Computed values

| formula | symmetry | case | functional | remark | formation energy [eV/atom] |
|---|---|---|---|---|---|
| Ge2Sb2S5 | #164 | - | LDA | - | -0.32 |
| HfMoN2F2 | P-4m2 | - | PBEsol | - | -1.55 |
| ordered MoSe1.5Te0.5 | #187 | P3m1-type order, 15% pairs of dissimilar atoms | SevenNet-0+D3(BJ) (machine-learned potential) | - | -0.62 |
| ordered In0.5Ga0.5N | #156 | - | LDA | - | -0.43 |
| NaFeHf2O6 | Amm2 | - | r2SCAN | not the ground state | -2.69 |
| Mo3Co | #123 | - | r2SCAN | doubtful: it includes the strain energy of another functional's geometry | 0.14 |
| HgPbBi2 | #123 | - | LAK | doubtful: it includes the strain energy of another functional's geometry | 0.36 |
| MgGe3O4 | #99 | - | rev-vdW-DF2 | - | -1.51 |
| Tl2Ga2Se3Te | #156 | - | PBE+D3(BJ) | - | -0.26 |
| Si3Sb4 | Fd-3m | - | PBEsol+D3(BJ) | doubtful: it includes the strain energy of another functional's geometry | 0.36 |
| NiPd5Ge2Si | Pm | - | PBE | - | -0.50 |
| WSiC2 | #156 | P3m1-type order, 12% pairs of dissimilar atoms | PBE | doubtful: it includes the strain energy of another functional's geometry | 0.18 |
| Ga5AlSb6 | #156 | - | PBE | - | -0.16 |
| NbVN2 | #174 | - | r2SCAN | - | -1.28 |
| Li2Pd3Ni3 | #55 | - | PBE | - | -0.17 |
| LaAlNb2O8 | C2 | - | LDA | - | -3.16 |
| La2NiZnSb4 | #115 | - | r2SCAN | doubtful: it includes the strain energy of another functional's geometry | -0.81 |
| In3Al2N4Sb | Cm | - | PBEsol | - | -0.19 |
| Nb6PtPd | #123 | - | SevenNet-0 (machine-learned potential) | - | -0.20 |
| NaCu2 | #227 | - | PET-OMat-S (machine-learned potential) | - | 0.09 |
| CaAg2CrF7 | #46 | - | PBE+U | - | -2.70 |
| TaSiC2 | #156 | P3m1-type order, 12% pairs of dissimilar atoms | SevenNet-0 (machine-learned potential) | - | -0.17 |
| CoNi3W8 | Pm-3m | - | SevenNet-l3i5 (machine-learned potential) | - | 0.66 |
| NbMoSSe3 | #156 | - | LDA | - | -0.87 |